orthorhombic Al6Re in Cmcm, Re-rich by 0.2 at.% by RPBE + dilute-defect thermodynamics (remark: the same calculation in r2SCAN missed its lab check on diffusion in compounds; a lower path may exist) => effective activation energy at 300 °C of diffusion by the Re interstitial, formation plus migration (along c) 2.81 eV